DFT results

- Tl4CeS4 (C2/m): r2SCAN+SOC valence spin splitting 0.00 meV, valence spin splitting coefficient α 0.00 eV Å, conduction spin splitting 0.00 meV, conduction spin splitting coefficient α 0.00 eV Å
- Li$_2$BeI$_4$ (I-42m, no. 121): r2SCAN+SOC valence spin splitting 0.00 meV, conduction spin splitting 0.00 meV